Calculated properties

Task: estimate the r2SCAN+rVV10 result for ZrS2 (zirconium(IV) sulfide) (R-3m).
Answer: lattice parameter a 3.679 Å, c 17.97 Å, crystal density 3.675 g cm⁻³ and mean nearest-neighbor separation 2.566 Å
When ZrS2 (P-3m1) is measured, the density is 3.82 g/cm³ (pycnometry).

Q: What does PBEsol give for the Fe-Co-Mn compound FeCo4Mn (P6/mmm) (-1.2% axial strain in the [0001] direction) (remark: doubtful)?
A: The lattice parameter a is 3.909 Å, the c is 4.784 Å, the crystal density is 9.091 g cm⁻³, the mean nearest-neighbor separation is 2.302 Å, the distance from manganese to the closest atom in its first coordination shell is 2.392 Å and the maximum first-shell Mn–neighbour separation r_max is 2.564 Å.

Task: estimate the r2SCAN+D3(BJ) result for Hf4TiS6Se4 (P3m1) (+0.5% axial strain in the [1-100] direction).
Answer: lattice parameter a 3.654 Å, c 29.84 Å, crystal density 6.130 g cm⁻³, mean nearest-neighbor separation 2.549 Å, distance from selenium to the closest atom in its first coordination shell 2.589 Å and maximum first-shell Se–neighbour separation r_max 2.661 Å

Task: estimate the r2SCAN result for CuGa3As2Te2 (P-4m2).
Answer: lattice parameter a 4.119 Å, c 11.77 Å, crystal density 5.636 g cm⁻³ and mean nearest-neighbor separation 2.501 Å

Task: estimate the r2SCAN result for lithium thorium tin selenide (Li2ThSnSe4) (P2/m) (biaxial ε_∥ = -2%, (001) plane).
Answer: lattice parameter a 6.731 Å, lattice parameter b 4.138 Å, c 7.431 Å, crystal density 5.794 g cm⁻³, mean nearest-neighbor separation 2.862 Å and distance from lithium to the closest atom in its first coordination shell 2.825 Å

Task: estimate the r2SCAN result for the Ir-Co-Cu-Al compound IrCoCuAl3 (P4mm).
Answer: lattice parameter a 2.923 Å, c 8.853 Å, crystal density 8.686 g cm⁻³, mean nearest-neighbor separation 2.518 Å and average distance from Co to its 8 nearest neighbors 2.475 Å

Task: estimate the PBEsol result for gallium aluminum phosphide (GaAl2P3) (Imm2).
Answer: lattice parameter a 3.863 Å, lattice parameter b 11.59 Å, c 5.459 Å, crystal density 2.945 g cm⁻³ and mean nearest-neighbor separation 2.362 Å

Q: What does r2SCAN give for ScAlO3 (scandium orthoaluminate) (P21/m) (biaxial ε_∥ = +1.5%, (100) plane)?
A: The lattice parameter a is 5.097 Å, the lattice parameter b is 3.284 Å, the c is 7.546 Å, the crystal density is 3.317 g cm⁻³, the mean nearest-neighbor separation is 1.854 Å and the distance from oxygen to the closest atom in its first coordination shell is 1.759 Å.
Measurements on unstrained ScAlO3 (perovskite, Pnma) find a density of 4.28 g/cm³.

Q: What does r2SCAN give for mercury bismuth arsenide (HgBiAs) (P3m1)?
A: The lattice parameter a is 4.151 Å, the c is 5.844 Å, the crystal density is 9.227 g cm⁻³, the mean nearest-neighbor separation is 2.923 Å and the average distance from Hg to its 6 nearest neighbors is 3.239 Å.

Q: What does r2SCAN give for Al2NP (P3m1) (under an applied pressure of 2.5 GPa)?
A: The lattice parameter a is 3.438 Å, the c is 5.725 Å, the crystal density is 2.804 g cm⁻³, the mean nearest-neighbor separation is 2.011 Å, the distance from aluminum to the closest atom in its first coordination shell is 1.885 Å and the maximum first-shell Al–neighbour separation r_max is 2.042 Å.

Q: What does r2SCAN give for the Ti-Zn-In compound Ti3ZnIn2 (P4/mmm)?
A: The lattice parameter a is 2.948 Å, the c is 12.22 Å, the crystal density is 6.860 g cm⁻³, the mean nearest-neighbor separation is 2.846 Å and the average distance from Ti to its 12 nearest neighbors is 2.927 Å.

Q: What does r2SCAN give for GaAl2PAs2 (P3m1)?
A: The lattice parameter a is 3.964 Å, the c is 9.702 Å, the crystal density is 3.831 g cm⁻³, the mean nearest-neighbor separation is 2.412 Å, the distance from phosphorus to the closest atom in its first coordination shell is 2.375 Å and the maximum first-shell P–neighbour separation r_max is 2.406 Å.

Task: estimate the r2SCAN+rVV10 result for Sn2PtSSe5 (P3m1).
Answer: lattice parameter a 3.757 Å, c 17.67 Å, crystal density 6.606 g cm⁻³, mean nearest-neighbor separation 2.620 Å, distance from platinum to the closest atom in its first coordination shell 2.454 Å and maximum first-shell Pt–neighbour separation r_max 2.508 Å

Q: What does r2SCAN give for the Co-Ni-Ag compound Co2Ni3Ag (P4/mmm) (biaxial ε_∥ = +1.5%, (001) plane)?
A: The lattice parameter a is 2.610 Å, the c is 10.46 Å, the crystal density is 9.358 g cm⁻³, the mean nearest-neighbor separation is 2.457 Å, the distance from nickel to the closest atom in its first coordination shell is 2.413 Å and the maximum first-shell Ni–neighbour separation r_max is 2.739 Å.

Q: What does r2SCAN give for Nb4AsP3 (Pmm2) (biaxial ε_∥ = -1.5%, (001) plane)?
A: The lattice parameter a is 3.310 Å, the lattice parameter b is 3.326 Å, the c is 11.70 Å, the crystal density is 6.952 g cm⁻³, the mean nearest-neighbor separation is 2.538 Å and the distance from phosphorus to the closest atom in its first coordination shell is 2.526 Å.

Task: estimate the r2SCAN result for the Fe-Rh-In compound FeRh2In (P4/mmm) (under an applied pressure of 3 GPa).
Answer: lattice parameter a 3.073 Å, c 6.232 Å, crystal density 10.62 g cm⁻³, mean nearest-neighbor separation 2.637 Å, distance from indium to the closest atom in its first coordination shell 2.755 Å and maximum first-shell In–neighbour separation r_max 3.116 Å

Q: What does r2SCAN give for Ag2GaSn (P4/mmm)?
A: The lattice parameter a is 4.247 Å, the c is 4.301 Å, the crystal density is 8.650 g cm⁻³ and the mean nearest-neighbor separation is 3.003 Å.

Q: What does r2SCAN give for TiNb2Mo (Fm-3m)?
A: The lattice parameter a is 6.475 Å, the crystal density is 8.065 g cm⁻³ and the mean nearest-neighbor separation is 2.804 Å.

Q: What does r2SCAN give for Zn2SnSiN4 (I-4) (biaxial ε_∥ = +1%, (001) plane)?
A: The lattice parameter a is 4.635 Å, the c is 8.832 Å, the crystal density is 5.839 g cm⁻³, the mean nearest-neighbor separation is 1.871 Å, the distance from silicon to the closest atom in its first coordination shell is 1.759 Å and the maximum first-shell Si–neighbour separation r_max is 1.759 Å.

Q: What does r2SCAN give for the Y-Co-Ni compound Y3Co2Ni (P4/mmm)?
A: The lattice parameter a is 3.389 Å, the c is 10.09 Å, the crystal density is 6.349 g cm⁻³, the mean nearest-neighbor separation is 2.917 Å and the average distance from Ni to its 8 nearest neighbors is 2.927 Å.

Task: estimate the r2SCAN result for yttrium scandium phosphide (YScP) (I4/mmm).
Answer: lattice parameter a 4.079 Å, c 15.12 Å, crystal density 4.352 g cm⁻³, mean nearest-neighbor separation 2.844 Å and average distance from Sc to its 8 nearest neighbors 2.839 Å

Q: What does r2SCAN give for the Ta-Nb-Mo compound TaNb3Mo4 (Pmmm) (-0.8% axial strain in the [010] direction)?
A: The lattice parameter a is 3.222 Å, the lattice parameter b is 4.514 Å, the c is 9.143 Å, the crystal density is 10.53 g cm⁻³, the mean nearest-neighbor separation is 2.773 Å and the distance from molybdenum to the closest atom in its first coordination shell is 2.773 Å.

Q: What does r2SCAN give for BaTa2O6 (P-31m) (+0.8% biaxial strain in the (0001) plane)?
A: The lattice parameter a is 5.404 Å, the c is 5.626 Å, the crystal density is 6.947 g cm⁻³, the mean nearest-neighbor separation is 2.079 Å, the distance from tantalum to the closest atom in its first coordination shell is 1.998 Å and the maximum first-shell Ta–neighbour separation r_max is 1.998 Å.
Measurements on unstrained BaTa2O6 (hexagonal, P6/mmm) find a density of 7.65 g/cm³ (experimental density).

Task: estimate the r2SCAN result for sodium yttrium silver selenide (NaY2AgSe4) (P2/m) (under an applied pressure of 3 GPa).
Answer: lattice parameter a 6.968 Å, lattice parameter b 4.079 Å, c 7.051 Å, crystal density 5.507 g cm⁻³, mean nearest-neighbor separation 2.849 Å and distance from silver to the closest atom in its first coordination shell 2.879 Å